compound & symmetry & case & method & calculated energy gap [eV] \\
\hline
orthorhombic ordered Sn$_{0.5}$Ge$_{2.5}$Pb & Pmm2 & uniaxial [001] strain of -1.5% & MS1 & 0.00 \\
TaNbSe & Imma & - & HSE06+D3(BJ) & 0.00 \\
hexagonal CRuTa$_2$ & P6$_3$/mmc & under 15 GPa & optB86b-vdW & 0.00 \\
K4NaLiB2P4 & Cm & at 3 GPa & r2SCANh & 2.66 \\
Y4CoNi3Sn2 & Cm & -0.5% biaxial strain in the (010) plane & HSE06 & 0.00 \\
hexagonal Al$_3$AuHf$_3$Rh$_2$ & P$\bar{6}$2m & - & optB88-vdW & 0.00 \\
Ga2Al2NP3 & P3m1 & +3% uniaxial strain along [0001] & AM05 & 0.00 \\
tetragonal Hf$_4$Mn & I4/m & constrained to the Ta$_4$Mn lattice & HSE06 & 0.00 \\